KLa2TaO6 (R3), Sr substituting for K, 1 in 4 by DFT (r2SCAN) -> net μ_spin per cell 1 μ_B, maximum local spin moment 0.267 μ_B
Sr2MnTe2F2 (P-4m2), Bi substituting for Mn, 1 in 4 by DFT (r2SCAN) -> net μ_spin per cell 4 μ_B, maximum local spin moment 4.460 μ_B
In2Al5P3Sb4 (Cm, No. 8), V_Al (q = 0) (site 5 of 5), 42-atom cell by DFT (r2SCAN) (remark: doubtful) -> net μ_spin per cell 0.334 μ_B, maximum local spin moment 0.069 μ_B
LaS2 (Pnma), P substituting for S (site 2 of 3), 1 in 32 by DFT (r2SCAN) (remark: doubtful: the moment doesn't fit the electron count, so bands are partly filled on this k-mesh) -> net μ_spin per cell 0.577 μ_B, maximum local spin moment 0.215 μ_B
BaW2O6 (C2/m, No. 12), Mn_W, 1 in 8 by r2SCAN+rVV10 -> net μ_spin per cell 5 μ_B, maximum local spin moment 4.199 μ_B
silicon ditelluride (C2/c, No. 15), Nb_Si, 1 in 12 by rVV10 (remark: doubtful: the moment doesn't fit the electron count, so bands are partly filled on this k-mesh) -> net μ_spin per cell 0.750 μ_B, maximum local spin moment 0.476 μ_B
hexagonal rubidium hexafluorogermanate (P6_3mc, No. 186), Ba_Rb (site 1 of 2), 1 in 8 by r2SCAN+D3(BJ) -> net μ_spin per cell 1 μ_B, maximum local spin moment 0.273 μ_B
Rb2CoNi2S4 (Fmmm, No. 69), Ni_Co (q = 0), 36-atom cell by DFT (r2SCAN) -> net μ_spin per cell 3 μ_B, maximum local spin moment 1.069 μ_B
L21 MnFe2Si, W_Fe, 1 in 16 by DFT (r2SCAN) (remark: doubtful) -> net μ_spin per cell 22 μ_B, maximum local spin moment 2.916 μ_B
CaAgRhH6 (F-43m, No. 216), Mn_Rh, 1 in 4 by DFT (LDA) -> net μ_spin per cell 2 μ_B, maximum local spin moment 1.807 μ_B
Cs4AuHCl2 (P2/m, No. 10), S_Cl (site 1 of 2), 1 in 8 by r2SCAN+rVV10 -> net μ_spin per cell 1 μ_B, maximum local spin moment 0.804 μ_B
wurtz-stannite AgCd2GaS4, Pb_Ga, 1 in 4 by r2SCAN+rVV10 -> net μ_spin per cell 1 μ_B, maximum local spin moment 0.173 μ_B
ordered Sc0.5In0.5N (P4mm, No. 99), V_In (q = 0) (site 1 of 3), 48-atom cell by vdW-DF2 (remark: doubtful) -> net μ_spin per cell 1.095 μ_B
ordered Sn0.25Ge0.125Si0.625 (P3m1, No. 156), Sb_Ge (site 2 of 2), 1 in 6 by DFT (r2SCAN) (remark: doubtful) -> net μ_spin per cell 0.367 μ_B, maximum local spin moment 0.021 μ_B
Ra2CaSeO6 (Fm-3m), neutral Ra vacancy, 40-atom cell by DFT (r2SCAN) -> net μ_spin per cell 2 μ_B, maximum local spin moment 0.086 μ_B
2H-barium nickelate (P6_3/mmc, No. 194), Fe_Ni, 1 in 6 by DFT (r2SCAN) -> net μ_spin per cell 2 μ_B, maximum local spin moment 1.868 μ_B
RbLiCrO4 (P31c, No. 159), V_Cr (q = 0), 42-atom cell by DFT (r2SCAN) -> net μ_spin per cell 6 μ_B, maximum local spin moment 1.435 μ_B
SrCrF4 (I4/mcm, No. 140), S_F, 1 in 16 by DFT (PBEsol) -> net μ_spin per cell 15 μ_B, maximum local spin moment 3.145 μ_B
Zr2Ti2CrN5 (R3m, No. 160), Ti_Zr (q = 0) (site 2 of 2), 40-atom cell by hybrid DFT (HSE06) -> net μ_spin per cell 7.622 μ_B, maximum local spin moment 2.539 μ_B
juangodoyite Na2CuC2O6, Mn_Na, 1 in 8 by DFT (r2SCAN) (remark: doubtful: the moment doesn't fit the electron count, so bands are partly filled on this k-mesh) -> net μ_spin per cell 7.466 μ_B, maximum local spin moment 4.556 μ_B
CuHg2GaSe4 (I-4, No. 82), Ni_Ga, 1 in 5 by r2SCAN+rVV10 (remark: doubtful: the moment doesn't fit the electron count, so bands are partly filled on this k-mesh) -> net μ_spin per cell 2.699 μ_B, maximum local spin moment 1.278 μ_B
ordered Mg0.5Zn0.5S0.5Se0.5 (Cm, No. 8), Cu_Zn (next to 1 S and 3 Se), 1 in 8 by SCAN+rVV10 -> net μ_spin per cell 1.006 μ_B, maximum local spin moment 0.364 μ_B
β-KSiH3 (Pnma), Ga substituting for Si, 1 in 8 by PBEsol+D3 -> net μ_spin per cell 1 μ_B, maximum local spin moment 0.477 μ_B
MgZn2O3 (P2_1/m, No. 11), Li_Mg, 1 in 4 by DFT (PBEsol) (remark: doubtful: the moment doesn't fit the electron count, so bands are partly filled on this k-mesh) -> net μ_spin per cell 0.774 μ_B, maximum local spin moment 0.070 μ_B